Simulation summary

bond scission of adsorbed Ru(CH2CHCH2)2 that gives Ru(CH2CHCH2)(CH2CHCH)* and H* on ruthenium (0001)
functional: r²SCAN+rVV10//rev-vdW-DF2
remark: the same calculation in rev-vdW-DF2 missed its lab check
reaction barrier measured from the adsorbed reactant: 0.23 eV